First-principles data

Formula; Symmetry; System; Theory; Result
NbPtSi2; Pmmm; -; DFT (PBEsol); "electronic DOS in a window of about ±0.2 eV centered on the Fermi energy 0.568 states/eV per atom; average Fermi velocity 4.962 10⁵ m/s"
Nb2AsP; Imm2; -2.25% biaxial strain in the (001) plane; DFT (PBEsol); "electronic DOS in a window of about ±0.2 eV centered on the Fermi energy 0.185 states/eV per atom; elastic strain energy 18.44 meV atom⁻¹; average in-plane stress (tensile positive) -7.865 GPa"